* ordered OsIn0.5Ga0.5Zn2 (R-3m, rhombohedral): PBE volume per atom 15.3 A^3/atom